Simulation summary

compound, method, remark, result
film of Fe4N(100) on SrTiO3(100), r2SCAN+rVV10, this method failed a lab check: work of separation, work of separation per unit area 3.23 J/m2
film of triclinic HfZrO4(101) [baddeleyite (-101)] on hexagonal BN(0001), r2SCAN+rVV10, -, work of separation per unit area 0.445 J/m2; shortest interatomic distance across the interface 1.54 Å; interfacial dipole -0.170 eV
Pnma ScAlO3(001) on P21/m HfS3(001), r2SCAN+rVV10, -, work of separation per unit area 0.425 J/m2; shortest interatomic distance across the interface 2.94 Å; interfacial dipole 0.825 eV
"film of NaCl(100) on HfGeTe4(010), coincidence cell 2", r2SCAN+rVV10, -, work of separation per unit area 0.144 J/m2; shortest interatomic distance across the interface 3.18 Å; interfacial dipole 0.0202 eV
Fm-3m LiI(100) on F-43m InP(100), r2SCAN+rVV10, -, work of separation per unit area 0.565 J/m2; shortest interatomic distance across the interface 2.62 Å; interfacial dipole -0.0667 eV
"film of AlSb(100) on CuInTe2(001), coincidence cell 3", r2SCAN+rVV10, -, work of separation per unit area 2.08 J/m2; shortest interatomic distance across the interface 2.53 Å; interfacial dipole -0.361 eV
film of Cu2CdSnTe4(001) on SrTiO3(100), r2SCAN+rVV10, -, work of separation per unit area 0.619 J/m2; shortest interatomic distance across the interface 1.92 Å; interfacial dipole 1.99 eV
film of Mo(110) on monoclinic HfO2(10-1), r2SCAN+rVV10, this method failed a lab check: work of separation, work of separation per unit area 1.81 J/m2
film of Ru(0001) on Pd2Ge(10-10), r2SCAN+rVV10, -, work of separation per unit area 3.53 J/m2; shortest interatomic distance across the interface 2.46 Å; ΔΦ (Ru relative to Pd2Ge) 0.441 eV
film of AlAs(110) on AlInAs2(112) [zincblende (110)], r2SCAN+rVV10, -, work of separation per unit area 1.78 J/m2; shortest interatomic distance across the interface 2.45 Å; interfacial dipole 0.0600 eV
Fm-3m NaCl(100) on R-3m Ba3V2O8(01-12), r2SCAN+rVV10, -, work of separation per unit area 0.463 J/m2; shortest interatomic distance across the interface 2.30 Å; interfacial dipole 0.698 eV
Pm-3m ScPt3(100) on F-43m ZnTe(100), r2SCAN+rVV10, this method failed a lab check: work of separation, work of separation per unit area 2.09 J/m2
"film of MgI2(0001) on Te2O5(10-1), coincidence cell 2", r2SCAN+rVV10, -, work of separation per unit area 0.197 J/m2; shortest interatomic distance across the interface 3.12 Å; interfacial dipole -0.237 eV
film of HfIr3(111) on 4H SiC(11-20), r2SCAN+rVV10, this method failed a lab check: work of separation, work of separation per unit area 4.27 J/m2
Ru(0001) on MoC(10−11) (tungsten carbide structure), r2SCAN+rVV10, -, interface separation energy 4.61 J/m2; adhesion work (no more than twice the surface energy of the metal) 4.61 J/m2; Young contact angle θY 65.0 degrees; interfacial distance 2.08 Å
film of RbCl(100) on P(010), r2SCAN+rVV10, -, work of separation per unit area 0.232 J/m2; shortest interatomic distance across the interface 3.54 Å; interfacial dipole -0.280 eV
film of SrNiF6(10-10) on SnO2(110), r2SCAN+rVV10, -, work of separation per unit area 0.666 J/m2; shortest interatomic distance across the interface 2.12 Å; interfacial dipole -0.415 eV
film of KF(100) on PdSe2(001), r2SCAN+rVV10, -, work of separation per unit area 0.234 J/m2; shortest interatomic distance across the interface 3.34 Å; interfacial dipole -0.332 eV
I4/m Ti5Te4(110) on P63/mmc BN(0001), r2SCAN+rVV10, this method failed a lab check: work of separation, work of separation per unit area 0.332 J/m2
P-3m1 HfTe2(0001) on P63mc CdBr2(0001) [4H polytype], r2SCAN+rVV10, this method failed a lab check: work of separation, work of separation per unit area 0.250 J/m2
film of CuBr(110) on Si(110), r2SCAN+rVV10, -, work of separation per unit area 1.35 J/m2; shortest interatomic distance across the interface 2.20 Å; interfacial dipole -0.489 eV
film of CdCl2(0001) on AlGa3N4(010) [wurtzite (11-20)], r2SCAN+rVV10, -, work of separation per unit area 0.243 J/m2; shortest interatomic distance across the interface 2.98 Å; interfacial dipole -0.205 eV
"film of MgF2(100) on Te2SO7(010), coincidence cell 3", r2SCAN+rVV10, -, work of separation per unit area 0.300 J/m2; shortest interatomic distance across the interface 2.12 Å; interfacial dipole 0.972 eV
film of rhombohedral Al2O3(0001) on SnS2(0001), r2SCAN+rVV10, -, work of separation per unit area 0.379 J/m2; shortest interatomic distance across the interface 2.68 Å; interfacial dipole 0.542 eV